{"formula": "moncheite (platinum ditelluride)", "case": "Te-site I (I_Te), substitution level 1/18", "xc": "PBE+D3(BJ)", "DOS within ~0.4 eV of EF [states/eV per atom]": 0.412}
{"formula": "rock-salt hafnium nitride", "sg": "Fm-3m", "xc": "optB88-vdW", "DOS within ~0.4 eV of EF [states/eV per atom]": 0.314}
{"formula": "GeSiCSn", "sg": "P3m1", "xc": "DFT-PBE", "DOS within ~0.4 eV of EF [states/eV per atom]": 0.079}
{"formula": "Pd₃B", "sg": "Pnma", "case": "B-site C (C_B), dopant: C, 25%", "xc": "DFT-r2SCAN", "DOS within ~0.4 eV of EF [states/eV per atom]": 0.395}
{"formula": "VWS₄", "sg": "P-6m2", "xc": "AM05", "DOS within ~0.4 eV of EF [states/eV per atom]": 0.358, "near-EF spin polarization [%]": -10.46, "largest local spin magnetic moment μ_spin [μB]": 0.485}
{"formula": "alpha-molybdenum digermanide", "xc": "PW91", "DOS within ~0.4 eV of EF [states/eV per atom]": 0.143}
{"formula": "Ti₂Zr₃HfN₆", "sg": "P-3m1", "case": "neutral Zr-site vacancy (V_Zr) (site 1 of 2), 48-atom simulation cell", "xc": "LAK", "DOS within ~0.4 eV of EF [states/eV per atom]": 0.317}
{"formula": "ZnAg₆Si", "sg": "Pmm2", "xc": "DFT-PBE", "DOS within ~0.4 eV of EF [states/eV per atom]": 0.280}
{"formula": "Nb₂HfSnS₈", "sg": "P3m1", "case": "neutral Nb self-interstitial (Nbᵢ), 48-atom simulation cell", "xc": "r2SCAN+D3(BJ)", "DOS within ~0.4 eV of EF [states/eV per atom]": 0.346}
{"formula": "SnC (tin carbide)", "sg": "P3m1", "case": "C-site O (O_C) (site 1 of 3), substitution level 1/12", "xc": "DFT-PBE", "DOS within ~0.4 eV of EF [states/eV per atom]": 0.131}
{"formula": "NiZr₆Te₂", "sg": "P-62m", "case": "Zr-site Hf (Hf_Zr) (14-fold site), dopant: Hf, 5.56%", "xc": "DFT (LDA)", "DOS within ~0.4 eV of EF [states/eV per atom]": 0.725}
{"formula": "TiTaC", "sg": "Imma", "xc": "DFT-PBE", "DOS within ~0.4 eV of EF [states/eV per atom]": 0.625}
{"formula": "GeSb₂Se₂Te₂", "sg": "R-3m", "case": "Se-site As (As_Se), substitution level 1/8", "xc": "optB88-vdW", "DOS within ~0.4 eV of EF [states/eV per atom]": 0.307}
{"formula": "Nb₃Ta₃Hf₂C₈", "sg": "Cm", "xc": "DFT-PBE", "DOS within ~0.4 eV of EF [states/eV per atom]": 0.320}
{"formula": "L12 Rh₃Hf", "case": "neutral Hf on the Rh site (Hf_Rh), 32-atom simulation cell", "xc": "optB86b-vdW", "DOS within ~0.4 eV of EF [states/eV per atom]": 0.840}
{"formula": "Ru₂CaBa₃O₉", "sg": "P-3m1", "case": "neutral Ba-site vacancy (V_Ba) (site 2 of 2), 30-atom simulation cell", "xc": "AM05", "remark": "doubtful", "DOS within ~0.4 eV of EF [states/eV per atom]": 0.527}
{"formula": "PdNiGe", "sg": "P4/nmm", "case": "Fe substituting for Pd, 12.5% Fe", "xc": "PW91", "DOS within ~0.4 eV of EF [states/eV per atom]": 0.323, "near-EF spin polarization [%]": -32.02, "net magnetic moment of the simulation cell (spin only) [μB]": 1.264, "largest local spin magnetic moment μ_spin [μB]": 1.827}
{"formula": "ReMo₃", "sg": "P4/mmm", "case": "neutral Mo-site vacancy (V_Mo) (next to 8 Mo), 32-atom simulation cell", "xc": "DFT-PBEsol", "DOS within ~0.4 eV of EF [states/eV per atom]": 0.815}
{"formula": "hcp aluminum", "sg": "P6₃/mmc", "xc": "DFT (LDA)", "DOS within ~0.4 eV of EF [states/eV per atom]": 0.404}
{"formula": "Hf (hafnium)", "sg": "P6/mmm", "xc": "PW91", "DOS within ~0.4 eV of EF [states/eV per atom]": 0.806}
{"formula": "TiZrH₄", "sg": "C2/m", "xc": "DFT-r2SCAN", "remark": "doubtful: the average over energy may be far from the value at the Fermi level itself, and can even change the other way", "DOS within ~0.4 eV of EF [states/eV per atom]": 0.324}
{"formula": "MnFeCo3Ni3", "sg": "P4mm", "xc": "LAK", "DOS within ~0.4 eV of EF [states/eV per atom]": 0.625, "near-EF spin polarization [%]": -57.27, "largest local spin magnetic moment μ_spin [μB]": 3.537}
{"formula": "Pt₄Y₃", "sg": "R-3", "case": "Pt-site Ag (Ag_Pt) (site 1 of 3), substitution level 1/16", "xc": "DFT-r2SCAN", "DOS within ~0.4 eV of EF [states/eV per atom]": 0.442}
{"formula": "MoW₂Si₆", "sg": "Fmmm", "case": "neutral W-site vacancy (V_W), 27-atom simulation cell", "xc": "DFT-PBEsol", "DOS within ~0.4 eV of EF [states/eV per atom]": 0.162}
{"formula": "AlAg₆Sb", "sg": "Pmm2", "xc": "DFT-PBEsol", "DOS within ~0.4 eV of EF [states/eV per atom]": 0.251}
{"formula": "NbWS₃Te", "sg": "P3m1", "case": "neutral S-site vacancy (V_S) (site 2 of 3), 24-atom simulation cell", "xc": "DFT (LDA)", "remark": "doubtful", "DOS within ~0.4 eV of EF [states/eV per atom]": 0.600}
{"formula": "ZrHf₄N₅", "sg": "Immm", "xc": "rev-vdW-DF2", "DOS within ~0.4 eV of EF [states/eV per atom]": 0.295}
{"formula": "SnGeSe4", "sg": "P-3m1", "case": "Ga substituting for Sn, 1 in 4", "xc": "vdW-DF", "remark": "doubtful", "DOS within ~0.4 eV of EF [states/eV per atom]": 0.321}
{"formula": "Ti₂CN", "sg": "P4/mmm", "xc": "PW91", "DOS within ~0.4 eV of EF [states/eV per atom]": 0.300}
{"formula": "ZrHfCN", "sg": "R3m", "case": "N-site Se (Se_N), substitution level 1/7", "xc": "DFT-PBEsol", "DOS within ~0.4 eV of EF [states/eV per atom]": 0.258}
{"formula": "NiFeB₂", "sg": "Pmc2₁", "case": "B-site S (S_B) (site 1 of 2), dopant: S, 25%", "xc": "DFT-PBE", "DOS within ~0.4 eV of EF [states/eV per atom]": 0.616, "near-EF spin polarization [%]": -35.72, "net magnetic moment of the simulation cell (spin only) [μB]": 2.894, "largest local spin magnetic moment μ_spin [μB]": 1.543}
{"formula": "C15 Cu₂Mg", "case": "neutral Cu-site vacancy (V_Cu), 24-atom simulation cell", "xc": "DFT-PBEsol", "DOS within ~0.4 eV of EF [states/eV per atom]": 0.356}